* FeWS₂Se₂ in C2/m: HSE06 calculated electronic band gap 0.00 eV
* Be4FeSi in F-43m: BEEF-vdW lowest Γ-point phonon frequency excluding acoustic modes (imaginary reported as negative) 266.1 1/cm
* ordered GaTe₀.₅S₀.₅ in R3m, uniaxial [11̄00] strain of -3%, laterally clamped: HSE06+D3 m_e* 0.20 m₀
* mercurous azide (HgN₃) in P2₁/c, under an applied pressure of 1 GPa: rev-vdW-DF2 m_e* 1.50 m₀
* NbMoSeTe₃ in P6̄m2: MS-PBEl (remark: doubtful: it includes the strain energy of another functional's geometry) ΔE_f -0.45 eV atom⁻¹
* Ti₃Ru₃Si₂Ge in P6̄: LDA volume per atom 13.9 Å3/atom
* GaAlSb2 in Pmm2: PET-OMAD-S (machine-learned potential) volume per atom 28.8 Å3/atom
* rutile tin dioxide, biaxially strained by -2.25% in the (100) plane, cell otherwise fixed: HSE06 average nearest-neighbor distance 2.029 Å, shortest bond length from O to its first coordination sphere 2.029 Å, d_max from O to its first coordination shell 2.031 Å
* full-Heusler Co₂FeSi: r2SCAN magnetic moment per atom 1.50 μ_B/atom [experimental value: saturation moment per atom 1.48 μB (full Heusler)]
* Y₃Rh₂Pt in P4/mmm, cell parameters taken from Sc₃Rh₂Pt: r2SCAN+SOC (remark: doubtful) density of states N(E) averaged over approximately E_F ± 0.2 eV 0.377 states/eV per atom
* AuInF₅ in P4/n: r2SCAN+D3(BJ)-ATM+SOC (remark: doubtful: differences from other cells or methods may come from unequal k-meshes, smearings or other settings) density of states N(E) averaged over approximately E_F ± 0.4 eV 0.219 states/eV per atom
* Ba₄Bi₂S in I4/mmm: mBEEF ΔE_f -1.36 eV atom⁻¹
* In2Al5As4Sb3 in R3m, on the lattice of Ga2Al5As4Sb3: HSE06 calculated electronic band gap 0.50 eV
* Ir₃Co₅ in Pmm2: PBEsol volume per atom 11.8 Å3/atom
* CrCu2 in I4/mmm: PBEsol (remark: not the ground state; doubtful) density of states N(E) averaged over approximately E_F ± 0.2 eV 0.815 states/eV per atom, avg. Fermi velocity v_F 3.509 10⁵ m/s, Voigt–Reuss–Hill shear modulus 63.40 GPa, polycrystalline Young's modulus (Hill) 172.3 GPa, C11 384.7 GPa, C12 79.55 GPa
* VMo₃S₇Se in Cm, -3% [001] uniaxial strain: r2SCAN density of states N(E) averaged over approximately E_F ± 0.4 eV 0.302 states/eV per atom
* Ni₃AgCu₂Sn₂ in R3m: r2SCAN+rVV10 (remark: doubtful: it includes the strain energy of another functional's geometry) ΔE_f 0.02 eV atom⁻¹
* ordered Ga₀.₈₇₅Al₀.₁₂₅Te₀.₁₂₅Se₀.₈₇₅ in P3m1, under an applied pressure of 1 GPa: HSE06+D3 calculated direct gap E_g,dir 1.534 eV
* NbAg3 in Fm-3m: SCAN density of states N(E) averaged over approximately E_F ± 0.2 eV 0.427 states/eV per atom, avg. Fermi velocity v_F 4.076 10⁵ m/s
* Ta₂Co₂Al in P4/mbm, +1.5% biaxial strain parallel to (001): r2SCAN (remark: doubtful: the k-mesh, or the interpolation on it, may be too coarse) density of states N(E) averaged over approximately E_F ± 0.2 eV 0.632 states/eV per atom
* ordered Ag₅AuIn₁.₅Ga₀.₅ in Pmmm, cell parameters taken from Ag₁₀Au₂In₃Bi: PBEsol (remark: doubtful) density of states N(E) averaged over approximately E_F ± 0.4 eV 0.362 states/eV per atom
* W₃Se₄STe in Cm, under an applied pressure of 1 GPa: r2SCAN+D3(BJ) d_max from Te to its first coordination shell 2.710 Å, ΔV/V -2.196 %
* Ba₆NiAu in P3̄1c, cell parameters taken from Ba₆NiCu: r2SCAN calculated electronic band gap 0.00 eV
* TiCoGe in P6̄2m, +0.8% [0001] uniaxial strain: OFR2 calculated electronic band gap 0.00 eV